[r2SCAN ΔSCF on r2SCAN+rVV10 geometries] amorphous SiO₂ surface with OH at an areal density of 4.1 nm⁻², C atom (in C3H8ClOSi; bonded to 2 H and 2 C) of the adsorbed product of the step O-Si(nPr)Cl2* + H2O → O-Si(nPr)Cl(OH)* + HCl (earlier: Si(nPr)Cl3 binds at O-H and loses Cl as HCl), surface coverage 0.69 nm⁻² (remark: its lab check passed, but had no case like this; one small patch, and a learned potential made the glass; the surface is metastable, as it has a lower form; the product may have lower forms): C 1s BE (vs. E_vac of the adsorbate-free surface, one-point calibration to experiment) = 290.34 eV